Formula	Space group	Case	Method	Result
Pt3Hg	Pm-3m	+1.6% biaxial strain in the (111) plane, other dimensions held	DFT-r2SCAN	⟨dNN⟩ 2.872 angstrom; smallest first-neighbour distance of platinum 2.872 angstrom; maximum distance from Pt to its first-shell neighbors 2.902 angstrom
tetragonal Ba2Ca2Cu3HgO8	P4/mmm	+2.4% uniaxial strain along [100], other dimensions held	DFT-PBEsol	⟨dNN⟩ 2.106 angstrom; smallest first-neighbour distance of calcium 2.462 angstrom; maximum distance from Ca to its first-shell neighbors 2.520 angstrom
MoReSe4	-	freestanding sheet, on the lattice of MoReS4	DFT-PBEsol	⟨dNN⟩ 2.495 angstrom; thickness between the outermost atoms 3.671 angstrom; average distance from the Se site to its 3 nearest neighbors 2.510 angstrom
tetragonal Al2LaO6Y	P4/mmm	+1.6% uniaxial strain along [001], other dimensions held	DFT-PBEsol	⟨dNN⟩ 2.023 angstrom; smallest first-neighbour distance of aluminum 1.864 angstrom; maximum distance from Al to its first-shell neighbors 1.889 angstrom
As4S3Se3	-	sheet	DFT-PBE	⟨dNN⟩ 2.432 angstrom; thickness between the outermost atoms 5.733 angstrom; unit-cell parameter a 3.690 angstrom; unit-cell edge length b 9.483 angstrom; average first-shell bond length around the As site 2.498 angstrom
Ga3AlO6	Cm	+1.5% shear strain between [100] and [010]	DFT-PBE	⟨dNN⟩ 1.878 angstrom; smallest first-neighbour distance of aluminum 1.888 angstrom; maximum distance from Al to its first-shell neighbors 2.052 angstrom
tin(IV) oxide	-	freestanding sheet, +2% uniaxial strain in its plane, at right angles to a shortest lattice vector, other dimensions held	DFT-PBEsol	⟨dNN⟩ 2.097 angstrom; thickness between the outermost atoms 1.978 angstrom; smallest first-neighbour distance of tin 2.097 angstrom; maximum distance from Sn to its first-shell neighbors 2.121 angstrom
ReS4W	-	freestanding sheet	DFT-PBEsol	⟨dNN⟩ 2.380 angstrom; thickness between the outermost atoms 3.286 angstrom; unit-cell parameter a 3.099 angstrom; unit-cell edge length b 5.463 angstrom; average distance from the Re site to its 6 nearest neighbors 2.387 angstrom